When Be on Sc's site in ScAl7N8 in Cm (an ordered alloy) is calculated with DD-RSH-CAM (remark: a lower state may be missing; a further charge may be stable; this method missed its lab check), the lowest stable charge state is -1 e.
We ran ωB97M-V//ωB97X-D3(BJ) on the gas-phase dissociative electron attachment e⁻ + SiCpMe → SiCp + CH3⁻ (remark: not checked against measurements) and found that its 0 K thermochemical limit for the reaction is 2.96 eV.
We ran r2SCAN-D4//ωB97X-D3(BJ) on the gas-phase dissociative ionization e⁻ + CH2OMe → CH3OCH⁺ + H + 2 e⁻ (parent molecule: methoxymethyl radical) (remark: not checked against measurements) and found that its 0 K thermochemical limit for the reaction is 11.68 eV.
We ran r2SCAN+SOC on MoNiP2 in P63/mmc (r2SCAN structure) and found that its Sharvin conductance per unit area through the (0001) plane is 0.349 ×10¹⁵ S/m², its Sharvin conductance per unit area through the (10-10) plane is 0.353 ×10¹⁵ S/m², its Sharvin conductance per unit area through the (11-20) plane is 0.346 ×10¹⁵ S/m² and its Sharvin conductance per unit area through the (10-11) plane is 0.357 ×10¹⁵ S/m².
We ran PBEsol (partly with r2SCAN force constants) + T-matrix and Boltzmann transport on Co on In's site in bixbyite In2O3 in Ia-3 (S6-symmetric In site, neutral) (remark: the same calculation in r2SCAN missed its lab check) and found that its defect concentration at which κ_latt(300 K) is 10% below its defect-free value is 2e+20 cm⁻³.
We ran DFT (r2SCAN) on a Ga atom (bonded to 4 O; 2.57 Å from the defect) at an O vacancy holding two H (charge +2; as one H on metal and a hydroxyl; the missing O was bonded to 2 Ga and 1 Zn; nearest metals Ga at 1.7 Å, Ga at 2.1 Å, Zn at 2.2 Å, Zn at 3.3 Å and Zn at 3.5 Å) in amorphous Ga-Zn-O with Ga:Zn = 1:1 (remark: such values missed their lab check; a learned potential made the glass) and found that its nuclear quadrupole coupling constant C_Q of ⁷¹Ga is -16.3 MHz and its electric field gradient asymmetry parameter is 0.54.
We ran harmonic transition-state theory on RPBE//rev-vdW-DF2 on cleavage of hydrogen from surface-bound AlH₃Cl, with AlH₂Cl and H both staying adsorbed, on θ-CuAl₂(001) terminated by aluminum and found that its log10 of the forward rate constant in s⁻¹ at 200 °C is 9.0, its log10 of the forward rate constant in s⁻¹ at 300 °C is 9.9, its log10 of the forward rate constant in s⁻¹ at 400 °C is 10.5 and its base-10 logarithm of the per-site reverse rate constant in s⁻¹ at 300 °C and unit coverages is 10.0.
We ran DFT (r2SCAN) on Au on Si's site next to interstitial H in diamond cubic Si in Fd-3m (charge -2, C3v symmetry, local vibrational mode: the only one, mainly a stretch of Au-H) and found that its proportion of the vibrational mode's kinetic energy localised on the hydrogen of the defect is 1 and its angle between ⟨111⟩ and the displacement of the defect H atom is 1 deg.